r²SCAN run on Sr₂BH₄I₃ (R3m) finished: volume = 26.0 Å³/atom
r²SCAN run on BeCs₃I₅ (I4/mcm) finished: volume = 46.7 Å³/atom
r2SCAN+rVV10 run on Ba5CaC12O12N12 (P-1) finished: volume = 12.8 Å³/atom
GGA-PBE run on Ni₃ZrB (Pm3̄m) finished: volume = 12.2 Å³/atom